DFT results

BaSrAu4 (space group P6/mmm) | r²SCAN (remark: metallic, and in good metals electrons carry most of the heat) | B/G ratio 2.97 | P-wave velocity V_P 2.77 km/s | shear wave velocity 1.33 km/s | Debye sound velocity v_D 1.50 km/s | characteristic Debye temperature Θ 149 K | minimum lattice contribution to the thermal conductivity 0.34 W m⁻¹ K⁻¹
KLiMoO4·H2O (space group Pbca) | r²SCAN | electric field gradient V_zz at K -0.64 ×10²¹ V/m² | quadrupole asymmetry parameter for potassium 0.88 | absolute value of the nuclear quadrupole coupling constant of potassium 0.936 MHz | frequency of the uppermost K NQR line 0.525 MHz | electric field gradient V_zz at Li -0.052 ×10²¹ V/m² | quadrupole asymmetry parameter for lithium 0.36
Ni5RhIn3Sn3 (space group Pmm2) | r²SCAN | imaginary dielectric function ε_2 (interband only) at 3 eV 10 | imaginary dielectric function ε_2 (interband only) at 5 eV 8.2
Br9 Cs3 Tl1 V2 (space group C2/m) | r²SCAN+U+rVV10 | electron effective mass m* 33.00 m0
Ag2MnCr2Se6 (space group C2/m) | r²SCAN | separation of the two highest valence bands in the VBM spin channel 0.07 eV
Ruddlesden–Popper SrNd2Al2O7 | r²SCAN | ΔH_f -3.50 eV per atom
Ba1 Mn1 Nd2 S5 (space group I4/mcm) | r²SCAN | electron effective mass for density of states calculations 0.56 m0 | effective density of states in the conduction band at 300 K 1.1e+19 per cm³ | energy distance to the next-lowest conduction band with the same spin orientation 0.40 eV | hole effective mass m_h* 2.5 m0 | density-of-states mass m_d* for holes 6.2 m0 | effective density of states for holes at T = 300 K 3.9e+20 per cm³
Au2 Pd1 Zn5 (space group I4/mmm) | r²SCAN | shortest Pd–Zn bond length 2.64 Å | nearest-neighbour Zn–Zn distance 2.64 Å | shortest Au–Zn bond length 2.69 Å
Al3 B2 Fe5 (space group P4/mbm) | r²SCAN | ΔH_f -0.16 eV per atom
Hg3GeS2F6 (space group C2/m) | r²SCAN | ΔH_f -1.71 eV per atom
Ti2O(PO4)2·2H2O (space group P-1) | r²SCAN | ΔH_f -2.29 eV per atom
C6H12CuN6O10 (space group P-1) | HSE06 | highest Cu on-site moment magnitude within atom-centered spheres 0.78 Bohr magnetons